Calculated properties

W-doped polar orthorhombic (Pca2_1) HfO2 with W on 6.25% of the cation sites and compensating vacancies on 3.12% of the cation sites, zero external stress, single Hf29W2O64 SQS cell, concerted ferroelectric switching via tetragonal geometry by DFT (LDA) (remark: not checked against measurements; the tetragonal structure is distorted) => energy barrier to polarisation reversal, ΔE_b 61.0 meV per formula unit, total energy change on polarization reversal with the dopant configuration frozen 2.9 meV per formula unit, ½ΔP on switching, c-axis component 57.3 μC cm⁻²